Simulation summary

[PBEsol on rescaled r²SCAN geometries] molybdenum phosphide in P6̄m2, substrate-free layer, 1.75 nm thick, parallel to the (0001) plane, 11 atomic planes, Mo termination on each side, ordered F adsorption on the top surface at 5.5 atoms nm⁻², [11̄00] transport at 300 K (remark: not checked against measurements): ballistic electrical conductance per unit transverse length = 13.9 G₀/nm, ballistic conductance per unit area = 0.618 ×10¹⁵ S/m², ballistic conductance per unit area normalised by its bulk value = 0.997, ratio of electrical conductivity to that of the bulk for a common constant relaxation time = 0.594, ballistic conductance relative to the clean film along the same crystal direction = 0.977
[rev-vdW-DF2 with HSE06 band edges] B20 ruthenium monosilicide, Cl interstitial (Clᵢ), chemical potentials referenced to the elemental phases (remark: an unsure finite-size correction; a lower state may be missing; not checked against measurements): formation energy with the Fermi level at midgap = 6.89 eV, preferred defect charge q with the electron chemical potential at mid-gap = 1 e
[RPBE//rev-vdW-DF2] the reaction CHNH2* → CHNH* + H* on Si-terminated TiSi(210) (axes b < c < a): forward activation barrier from the adsorbed reactant = 1.32 eV
[ωB97X-D3(BJ)] gaseous Ni(CO)3(OH2), name: aquatricarbonylnickel: zero point energy (ZPE) = 1.303 eV
[transition-state theory on r²SCAN+rVV10] amorphous Ta2O5 with 4.7 OH per nm², reaction C5H7O2* + H2O → Hacac + OH* at a full inhibitor layer of acetylacetone (enol) (bound by Hacac + OH* → C5H7O2* + H2O; 3.1 per nm²), 1.27 nm² cell, gas at 10 Pa (remark: this method missed its lab check on layers' densities and losses; one patch of a glass that a learned potential made; the slab has a lower form; the top comes before the co-reactant splits; with estimated vibrations): Arrhenius activation energy of the reaction from the adsorbed state at 250 °C = 0.43 eV, log10 of the prefactor of the reaction from the adsorbed state in s⁻¹ at 250 °C = 12.0, log10 k_fwd (k_fwd in s⁻¹, adsorbed reactant) at 250 °C = 7.9, log10 of the reverse rate constant in s⁻¹ at 250 °C = 9.5, lg of the reactive collision probability at the surface at 250 °C = -6.5
[rev-vdW-DF2] RhCl(CO)₂ on the (111) surface of rhodium precovered with 11.9 hydrogen atoms per nm², A = 1.01 nm²: shortest adsorbate-surface Rh-Rh bond length = 2.62 Å, shortest interfacial C–Rh bond, adsorbate C to surface Rh = 2.01 Å, shortest interfacial Cl–Rh bond, adsorbate Cl to surface Rh = 2.43 Å, max. Rh-C bond length (adsorbate) = 2.00 Å, max. C-O bond length (adsorbate) = 1.18 Å, r(Rh–Cl) within the adsorbate = 2.36 Å
[PBEsol ΔSCF on r²SCAN+rVV10 geometries] pristine RuAl(110), Cr atom (in C5CrO5; bonded to 5 C and O, and to 2 Al of the surface) of reacted Cr(CO)6 (split into C5CrO5 (on Al and Ru) and CO (on Al and Ru)), θ = 1.00 nm⁻² (remark: its lab check passed, but had no case like this; its calibration, in a metal, may not carry over; other products may be lower; less sure for a transition metal in a compound): BE(Cr 2p3/2) relative to the Fermi edge with single-line experimental calibration = 573.88 eV
[CCSD(T)//PBE0-D3(BJ)] gas-phase reaction SiH3(NHiPr) → SiH3 + NHiPr (remark: not checked against measurements): bond dissociation enthalpy, ΔH_298 = 402.7 kJ mol⁻¹
[rev-vdW-DF2] conversion of the ring species cyclo[CH₂CH₂CH₂CHCH]* to cyclo[CH₂CH₂CHCHCH]* with release of H* onto Ni(111) (remark: this method missed its lab check): forward activation barrier from the adsorbed reactant = 0.37 eV, apparent activation energy relative to the gas-phase reactant = -0.76 eV
[B2GP-PLYP-D3(BJ)//ωB97X-D3(BJ)] gaseous Ir(chd)⁻, triplet, anion of: (1,3-cyclohexadiene)iridium: triplet-to-singlet electronic energy change = 0.06 eV
[DFT-HSE06] β-silicon nitride, substitutional Ta impurity at the Si site (TaSi), N↑ − N↓ equivalent to 1 μB at q = 0 and 0 μB at q = -1 (remark: the spin is unsure; a lower electronic state was found; such values missed their lab check): emission bandwidth at 0 K for hole capture by a center of charge -1 = 0.63 eV
[LC-ωPBE-D3(BJ)/SMD//B3LYP-D4] aqueous SiF₃-OSi(OH)₂F + HF + H₃O⁺ reaction (Si–O cleavage, SiO₂ cluster model), 3 additional explicit water molecules, 1 M preassociated etchant, associative pathway (remark: this method missed its lab check): free energy of the pre-reaction complex with respect to the isolated reactants at 25 °C = 26.7 kJ mol⁻¹, ΔG at 25 °C from the separated reactants to the first transition state (Si–F bond formation with hydrogen transfer) = 47.0 kJ mol⁻¹, free energy of intermediate 1 (adduct) at 25 °C with respect to the separated reactants = 21.7 kJ mol⁻¹, ΔG of TS2 vs. separated reactants (Si–O formation, 25 °C) = 48.6 kJ mol⁻¹, second-intermediate free energy referenced to the free reactants (adduct, 25 °C) = 38.2 kJ mol⁻¹, Gibbs free energy change for forming the third intermediate (adduct) from the isolated reactants at 25 °C = 31.5 kJ mol⁻¹